DFT results

| compound | space group | system | theory | remark | result |
|---|---|---|---|---|---|
| Ti2Nb3CN4 | P-6m2 | neutral C vacancy, 40-atom cell, from the pure elements | HSE06 | doubtful: it includes the strain energy of another functional's geometry | energy of formation 0.53 eV |
| TiPdSi(110) surface | Pnma | 9.7 Å slab | r2SCAN | - | work function φ 4.08 eV |
| In3Ga2Al3P8 | Pm | Tl substituting for In (site 2 of 3), 8.33% Tl | PBEsol | - | calculated max. energy gap near EF 1.156 eV; calculated ε(lowest unoccupied) − ε(highest occupied) 1.156 eV |
| PdNi₂B(001) surface | Cmcm | 6.6 Å slab | PBEsol | - | surface energy per unit area 2.34 J m-2 |